Simulation summary

[HISS] InGaZnO₄ [P2/m], Mn(Ga) defect, with its cations ordered, net spin 4 μB at charge 0 and 5 μB at charge -1 (remark: this method missed its lab check): (0/−) defect level above the top of the valence band = 3.16 eV, (0/−) defect level below the bottom of the conduction band = 0.89 eV
[r²SCAN+rVV10] NH adsorption complex on OH-covered amorphous SiO₂, with 4.1 OH groups/nm², coverage 0.69 per nm², intact (remark: one small patch, and a learned potential made the glass; the surface is metastable, as it has a lower form; at best metastable, as a reacted form is lower in r2SCAN+rVV10): net QTAIM charge of the adsorbate = 0.01 e, vacuum level shift ΔE_vac due to adsorption = -0.14 eV, absolute Hirshfeld spin moment of the adsorbate = 1.92 μ_B